Simulation summary

[HSE06 on r2SCAN geometries] amorphous In-Ga-Zn oxide (In:Ga:Zn = 2:1:1), In atom (neighbours O at 2.07, 2.08, 2.12 and 2.25 Å; nearest metal Ga at 2.96 Å; 2.14 Å from the defect) with the most spin in its sphere at an O vacancy (charge +1; the missing O was bonded to 2 In and 1 Ga; nearest metals Ga at 1.8 Å, In at 2.1 Å, In at 2.4 Å, In at 2.8 Å and Ga at 3.4 Å) (remark: a learned potential made the glass; this form is never the stable one in HSE06): spin-up minus spin-down s-electron count in the atomic PAW sphere = 0.077 electrons, on-site p spin magnetisation within the PAW radius = 0.067 electrons, d-orbital spin population in the atom's PAW sphere = 0.011 electrons
[DFT-r2SCAN] amorphous indium zinc oxide with an atomic In:Zn ratio of 1:1, In atom (neighbours O at 2.08, 2.10, 2.14, 2.27 and 2.32 Å; nearest metal In at 3.23 Å; 3.03 Å from the defect) at interstitial H (charge 0; as H on metal; nearest metals Zn at 1.7 Å, In at 2.1 Å, Zn at 2.4 Å, Zn at 2.9 Å and In at 3.0 Å) (remark: a learned potential made the glass; the structure isn't a minimum in HSE06; this form is never the stable one in HSE06): spin-up minus spin-down s-electron count in the atomic PAW sphere = -0.002 electrons, on-site p spin magnetisation within the PAW radius = -0.002 electrons, d-orbital spin population in the atom's PAW sphere = 0.000 electrons
[LAK on r2SCAN geometries] amorphous gallium zinc oxide with an atomic Ga:Zn ratio of 1:5, O atom (neighbours Zn at 1.94 Å (which has 3 O), Zn at 1.96 Å (4 O), Zn at 1.97 Å (4 O), Zn at 2.06 Å (4 O); 3.21 Å from the defect) at an O vacancy (charge +1; the missing O was bonded to 4 Zn; nearest metals Zn at 1.8 Å, Zn at 2.0 Å, Zn at 2.2 Å, Zn at 2.7 Å and Zn at 3.6 Å) (remark: a learned potential made the glass; this form is never the stable one in HSE06): spin-up minus spin-down s-electron count in the atomic PAW sphere = 0.004 electrons, on-site p spin magnetisation within the PAW radius = 0.047 electrons
[HSE06 on r2SCAN geometries] low-density amorphous InGaZnO4 (4.75 g/cm³), Zn atom (neighbours O at 1.92, 1.94, 1.95 and 2.25 Å; H at 1.78 Å; nearest metal Zn at 2.92 Å; 1.78 Å from the defect) at interstitial H (charge 0; as H on metal; nearest metals Zn at 1.8 Å, Zn at 1.8 Å, In at 2.7 Å, Ga at 2.9 Å and In at 3.1 Å) (remark: a learned potential made the glass; the structure isn't a minimum in HSE06; this form is never the stable one in HSE06): spin-up minus spin-down s-electron count in the atomic PAW sphere = -0.014 electrons, on-site p spin magnetisation within the PAW radius = -0.002 electrons, d-orbital spin population in the atom's PAW sphere = 0.073 electrons
[LAK on r2SCAN geometries] amorphous indium gallium oxide with an atomic In:Ga ratio of 3:1, H atom (neighbours In at 1.87 Å (which has 5 O), In at 1.92 Å (5 O); nearest O at 2.31 and 2.58 Å) at an O vacancy holding one H (charge 0; as H on metal; the missing O was bonded to 4 In; nearest metals In at 1.9 Å, In at 2.0 Å, In at 2.4 Å, In at 3.8 Å and In at 3.8 Å) (remark: a learned potential made the glass; it may ionize in a larger cell; this form is never the stable one in HSE06): spin-up minus spin-down s-electron count in the atomic PAW sphere = 0.005 electrons
[DFT-r2SCAN] amorphous gallium zinc oxide with an atomic Ga:Zn ratio of 1:1, O atom (neighbours Ga at 1.89 Å (which has 4 O), Zn at 1.96 Å (3 O), Zn at 1.99 Å (4 O), Zn at 2.31 Å (4 O); 3.2 Å from the defect) at an O vacancy (charge +1; the missing O was bonded to 2 Ga and 1 Zn; nearest metals Zn at 1.9 Å, Ga at 2.1 Å, Ga at 2.3 Å, Ga at 3.2 Å and Zn at 3.2 Å) (remark: a learned potential made the glass; it may ionize in a larger cell; this form is never the stable one in HSE06): spin-up minus spin-down s-electron count in the atomic PAW sphere = 0.007 electrons, on-site p spin magnetisation within the PAW radius = 0.027 electrons
[HSE06 on r2SCAN geometries] amorphous gallium zinc oxide with an atomic Ga:Zn ratio of 5:1, Ga atom (neighbours O at 1.84, 1.85, 1.85 and 1.96 Å; nearest metal Ga at 3.04 Å; 4.51 Å from the defect) at an O vacancy (charge +1; the missing O was bonded to 3 Ga; nearest metals Ga at 1.6 Å, Ga at 2.0 Å, Ga at 2.1 Å, Zn at 3.1 Å and Ga at 3.1 Å) (remark: a learned potential made the glass; this form is never the stable one in HSE06): spin-up minus spin-down s-electron count in the atomic PAW sphere = 0.005 electrons, on-site p spin magnetisation within the PAW radius = 0.004 electrons, d-orbital spin population in the atom's PAW sphere = 0.001 electrons
[DFT-r2SCAN] amorphous In-Ga-Zn oxide (In:Ga:Zn = 5:1:3), In atom (neighbours O at 2.05, 2.16, 2.18, 2.29 and 2.38 Å; nearest metal Zn at 3.13 Å; 2.13 Å from the defect) at an O vacancy (charge +1; the missing O was bonded to 4 In; nearest metals In at 1.9 Å, In at 2.1 Å, In at 2.1 Å, In at 2.5 Å and Zn at 3.2 Å) (remark: a learned potential made the glass; the structure isn't a minimum in HSE06; it may ionize in a larger cell; this form is never the stable one in HSE06): spin-up minus spin-down s-electron count in the atomic PAW sphere = 0.031 electrons, on-site p spin magnetisation within the PAW radius = 0.018 electrons, d-orbital spin population in the atom's PAW sphere = 0.006 electrons
[DFT-r2SCAN] In-Ga-Zn oxide (amorphous, 1:1:4 metal atomic ratio), Ga atom (neighbours O at 1.84, 1.90 and 1.94 Å; nearest metal Zn at 2.76 Å; 1.66 Å from the defect) with the most spin in its sphere at an O vacancy (charge +1; the missing O was bonded to 1 Ga and 3 Zn; nearest metals Ga at 1.7 Å, Zn at 1.7 Å, Zn at 2.2 Å, Zn at 2.6 Å and Zn at 2.9 Å) (remark: a learned potential made the glass; this form is never the stable one in HSE06): spin-up minus spin-down s-electron count in the atomic PAW sphere = 0.122 electrons, on-site p spin magnetisation within the PAW radius = 0.126 electrons, d-orbital spin population in the atom's PAW sphere = 0.000 electrons
[DFT-r2SCAN] In-Ga-Zn oxide (amorphous, 1:3:6 metal atomic ratio), O atom (neighbours Zn at 1.91 Å (which has 4 O), Zn at 1.97 Å (4 O), Ga at 2.00 Å (5 O), Zn at 2.35 Å (5 O); 2.4 Å from the defect) at interstitial H (charge 0; as H on metal; nearest metals Ga at 1.8 Å, Ga at 2.5 Å, Zn at 2.7 Å, Zn at 3.1 Å and Zn at 3.3 Å) (remark: a learned potential made the glass; this form is never the stable one in HSE06): spin-up minus spin-down s-electron count in the atomic PAW sphere = 0.002 electrons, on-site p spin magnetisation within the PAW radius = 0.125 electrons
[HSE06 on r2SCAN geometries] amorphous In-Ga-Zn oxide (In:Ga:Zn = 2:3:1), In atom (neighbours O at 2.08, 2.09, 2.11, 2.16 and 2.17 Å; nearest metal Ga at 3.10 Å; 4.34 Å from the defect) at an O vacancy (charge +1; the missing O was bonded to 2 In and 1 Ga; nearest metals Ga at 1.8 Å, In at 2.5 Å, In at 2.5 Å, Zn at 2.9 Å and Ga at 3.0 Å) (remark: a learned potential made the glass; it may ionize in a larger cell; this form is never the stable one in HSE06): spin-up minus spin-down s-electron count in the atomic PAW sphere = 0.004 electrons, on-site p spin magnetisation within the PAW radius = 0.001 electrons, d-orbital spin population in the atom's PAW sphere = 0.000 electrons
[LAK on r2SCAN geometries] amorphous In-Zn oxide (In:Zn = 5:1), In atom (neighbours O at 2.14, 2.17, 2.30 and 2.33 Å; nearest metal Zn at 2.86 Å; 2.98 Å from the defect) with the most spin in its sphere at an O vacancy (charge +1; the missing O was bonded to 3 In; nearest metals In at 2.3 Å, In at 2.4 Å, In at 2.8 Å, In at 3.0 Å and In at 3.2 Å) (remark: a learned potential made the glass; it may ionize in a larger cell; this form is never the stable one in HSE06): spin-up minus spin-down s-electron count in the atomic PAW sphere = 0.145 electrons, on-site p spin magnetisation within the PAW radius = 0.067 electrons, d-orbital spin population in the atom's PAW sphere = 0.000 electrons
[LAK on r2SCAN geometries] amorphous Ga-Zn oxide (Ga:Zn = 2:1), Ga atom (neighbours O at 1.82, 1.85, 1.86 and 1.89 Å; nearest metal Ga at 3.03 Å; 4.31 Å from the defect) at an O vacancy (charge +1; the missing O was bonded to 2 Ga and 1 Zn; nearest metals Zn at 1.6 Å, Ga at 1.7 Å, Ga at 3.1 Å, Ga at 3.3 Å and Ga at 3.3 Å) (remark: a learned potential made the glass; this form is never the stable one in HSE06): spin-up minus spin-down s-electron count in the atomic PAW sphere = 0.006 electrons, on-site p spin magnetisation within the PAW radius = 0.005 electrons, d-orbital spin population in the atom's PAW sphere = 0.001 electrons
[HSE06 on r2SCAN geometries] In-Ga-Zn oxide (amorphous, 2:1:2 metal atomic ratio), Zn atom (neighbours O at 1.91, 1.94 and 1.96 Å; nearest metal Zn at 2.82 Å; 1.89 Å from the defect) at an O vacancy (charge +1; the missing O was bonded to 2 In and 2 Zn; nearest metals Zn at 1.8 Å, Zn at 1.9 Å, In at 2.2 Å, In at 2.6 Å and Ga at 3.3 Å) (remark: a learned potential made the glass; it may ionize in a larger cell; this form is never the stable one in HSE06): spin-up minus spin-down s-electron count in the atomic PAW sphere = 0.038 electrons, on-site p spin magnetisation within the PAW radius = 0.042 electrons, d-orbital spin population in the atom's PAW sphere = 0.010 electrons
[HSE06 on r2SCAN geometries] amorphous indium gallium oxide with an atomic In:Ga ratio of 1:5, O atom (neighbours Ga at 1.85 Å (which has 4 O), Ga at 2.16 Å (5 O), In at 2.18 Å (4 O), Ga at 2.33 Å (6 O); 2.43 Å from the defect) at an O vacancy holding one H (charge 0; as H on metal; the missing O was bonded to 3 Ga; nearest metals Ga at 1.8 Å, Ga at 2.1 Å, Ga at 2.3 Å, Ga at 3.2 Å and Ga at 3.3 Å) (remark: a learned potential made the glass; it may ionize in a larger cell; this form is never the stable one in HSE06): spin-up minus spin-down s-electron count in the atomic PAW sphere = 0.008 electrons, on-site p spin magnetisation within the PAW radius = 0.072 electrons
[LAK on r2SCAN geometries] amorphous In-Ga-Zn oxide (In:Ga:Zn = 3:1:2), Zn atom (neighbours O at 1.93, 1.97 and 1.98 Å; nearest metal In at 3.01 Å; 1.7 Å from the defect) at an O vacancy (charge +1; the missing O was bonded to 3 In and 1 Zn; nearest metals Zn at 1.7 Å, In at 2.1 Å, In at 2.4 Å, In at 2.7 Å and In at 3.4 Å) (remark: a learned potential made the glass; it may ionize in a larger cell; this form is never the stable one in HSE06): spin-up minus spin-down s-electron count in the atomic PAW sphere = 0.018 electrons, on-site p spin magnetisation within the PAW radius = 0.026 electrons, d-orbital spin population in the atom's PAW sphere = 0.013 electrons
[LAK on r2SCAN geometries] In-Ga-Zn oxide (amorphous, 5:1:6 metal atomic ratio), O atom (neighbours Zn at 1.95 Å (which has 3 O), Zn at 2.15 Å (4 O), In at 2.18 Å (6 O), Zn at 2.20 Å (4 O); 2.6 Å from the defect) at an O vacancy holding one H (charge 0; as H on metal; the missing O was bonded to 2 In and 2 Zn; nearest metals Zn at 1.9 Å, Zn at 2.1 Å, In at 2.1 Å, In at 2.3 Å and In at 3.7 Å) (remark: a learned potential made the glass; this form is never the stable one in HSE06): spin-up minus spin-down s-electron count in the atomic PAW sphere = 0.003 electrons, on-site p spin magnetisation within the PAW radius = 0.067 electrons
[HSE06 on r2SCAN geometries] In-Ga-Zn oxide (amorphous, 2:1:3 metal atomic ratio), Zn atom (neighbours O at 1.92, 1.98, 2.01 and 2.04 Å; H at 1.70 Å; nearest metal Ga at 3.03 Å; 1.7 Å from the defect) at interstitial H (charge 0; as H on metal; nearest metals Zn at 1.7 Å, In at 2.0 Å, Zn at 2.8 Å, Zn at 2.9 Å and Zn at 3.0 Å) (remark: a learned potential made the glass; the structure isn't a minimum in HSE06; this form is never the stable one in HSE06): spin-up minus spin-down s-electron count in the atomic PAW sphere = -0.014 electrons, on-site p spin magnetisation within the PAW radius = -0.004 electrons, d-orbital spin population in the atom's PAW sphere = 0.073 electrons
[DFT-r2SCAN] In-Ga-Zn oxide (amorphous, 1:3:2 metal atomic ratio), O atom (neighbours Ga at 1.87 Å (which has 3 O), Ga at 1.88 Å (5 O), Zn at 2.26 Å (5 O), Zn at 2.37 Å (5 O); 2.94 Å from the defect) at an O vacancy holding one H (charge 0; as H on metal; the missing O was bonded to 1 In and 2 Ga; nearest metals Ga at 1.6 Å, Ga at 1.9 Å, In at 2.5 Å, Zn at 3.3 Å and In at 3.5 Å) (remark: a learned potential made the glass; it may ionize in a larger cell; this form is never the stable one in HSE06): spin-up minus spin-down s-electron count in the atomic PAW sphere = 0.008 electrons, on-site p spin magnetisation within the PAW radius = 0.037 electrons
[DFT-r2SCAN] amorphous In-Ga-Zn oxide (In:Ga:Zn = 3:2:1), In atom (neighbours O at 2.05, 2.13, 2.13, 2.19 and 2.22 Å; nearest metal In at 3.06 Å; 4.76 Å from the defect) at an O vacancy (charge +1; the missing O was bonded to 1 In and 2 Ga; nearest metals In at 2.1 Å, Ga at 2.2 Å, Ga at 2.4 Å, Ga at 3.2 Å and In at 3.8 Å) (remark: a learned potential made the glass; this form is never the stable one in HSE06): spin-up minus spin-down s-electron count in the atomic PAW sphere = 0.002 electrons, on-site p spin magnetisation within the PAW radius = 0.001 electrons, d-orbital spin population in the atom's PAW sphere = 0.000 electrons
[LAK on r2SCAN geometries] amorphous indium gallium oxide with an atomic In:Ga ratio of 2:1, In atom (neighbours O at 2.02, 2.10, 2.11, 2.20 and 2.27 Å; nearest metal Ga at 3.17 Å; 5.28 Å from the defect) at an O vacancy (charge +1; the missing O was bonded to 1 In and 2 Ga; nearest metals Ga at 2.1 Å, Ga at 2.5 Å, In at 2.6 Å, In at 3.3 Å and Ga at 3.3 Å) (remark: a learned potential made the glass; it may ionize in a larger cell; this form is never the stable one in HSE06): spin-up minus spin-down s-electron count in the atomic PAW sphere = 0.007 electrons, on-site p spin magnetisation within the PAW radius = 0.002 electrons, d-orbital spin population in the atom's PAW sphere = 0.000 electrons
[DFT-r2SCAN] amorphous indium zinc oxide with an atomic In:Zn ratio of 1:2, O atom (neighbours Zn at 2.11 Å (which has 4 O), In at 2.17 Å (4 O), In at 2.31 Å (6 O), In at 2.35 Å (6 O), In at 2.54 Å (4 O); 2.87 Å from the defect) at an O vacancy (charge +1; the missing O was bonded to 4 In; nearest metals In at 1.9 Å, In at 2.0 Å, In at 2.5 Å, Zn at 2.9 Å and In at 3.0 Å) (remark: a learned potential made the glass; it may ionize in a larger cell; this form is never the stable one in HSE06): spin-up minus spin-down s-electron count in the atomic PAW sphere = 0.010 electrons, on-site p spin magnetisation within the PAW radius = 0.094 electrons
[HSE06 on r2SCAN geometries] amorphous Ga2O3 (a-Ga2O3), O atom (neighbours Ga at 2.11 Å (which has 5 O), Ga at 2.13 Å (5 O), Ga at 2.24 Å (6 O); H at 0.979 Å; 0.98 Å from the defect) at interstitial H (charge 0; as a hydroxyl; nearest metals Ga at 2.2 Å, Ga at 2.6 Å, Ga at 2.7 Å, Ga at 2.7 Å and Ga at 2.7 Å) (remark: a learned potential made the glass; this form is never the stable one in HSE06): spin-up minus spin-down s-electron count in the atomic PAW sphere = 0.004 electrons, on-site p spin magnetisation within the PAW radius = 0.048 electrons
[LAK on r2SCAN geometries] In-Ga-Zn oxide (amorphous, 1:1:2 metal atomic ratio), Zn atom (neighbours O at 1.87, 1.91 and 1.97 Å; nearest metal Ga at 3.05 Å; 2.57 Å from the defect) at an O vacancy (charge +1; the missing O was bonded to 2 Ga and 1 Zn; nearest metals Ga at 1.9 Å, Zn at 2.6 Å, Ga at 2.9 Å, Zn at 3.1 Å and Zn at 3.2 Å) (remark: a learned potential made the glass; this form is never the stable one in HSE06): spin-up minus spin-down s-electron count in the atomic PAW sphere = 0.002 electrons, on-site p spin magnetisation within the PAW radius = 0.007 electrons, d-orbital spin population in the atom's PAW sphere = 0.010 electrons